compound & symmetry & case & method & remark & DOS within ~0.4 eV of E$_{F}$ [states/eV per atom] \\
\hline
Hf$_{2}$TiSe$_{2}$Te$_{4}$ & - & nanosheet & v2-sregTM & doubtful & 0.261 \\
RhPt2Zn4 & I4/mmm & neutral Rh-on-Zn antisite, 28-atom cell & MS-B86bl & - & 0.363 \\
alpha-Ti$_{3}$AlC$_{2}$ & - & - & r2SCAN+rVV10 & - & 0.295 \\
cubic NiZnAs & F$\bar{4}$3m & $\mathrm{Ni_{As}}^{0}$, 24-atom cell & r2SCAN & - & 0.505 \\